Computed values

* reaction Mo((CH3)3CN)2(N(CH3)2)2* → Mo((CH3)3CN)2(N(CH3)2)* + N(CH3)2* on Mo(321) precovered with 1.8 (CH3)3CN per nm², simulation cell of 1.67 nm² in the surface plane: r²SCAN+rVV10//rev-vdW-DF2 (remark: the same calculation in rev-vdW-DF2 missed its lab check on clean surfaces' barriers) energy of the transition state relative to the gas-phase reactant -4.03 eV, energy of the transition state less that on the clean surface, both relative to the gas 1.15 eV
* single Mn adatom on clean GaAs(110): transition-state theory on PBEsol with r²SCAN+rVV10's prefactor (remark: the same calculation in r2SCAN+rVV10 missed its lab check on barriers) rate per path of hopping in the easiest direction (25 °C) 2e+06 s⁻¹, rate per path of hopping in the easiest direction (100 °C) 3.3e+07 s⁻¹, rate per path of hopping in the easiest direction (250 °C) 8.1e+08 s⁻¹, rate per path of hopping in the easiest direction (400 °C) 4.7e+09 s⁻¹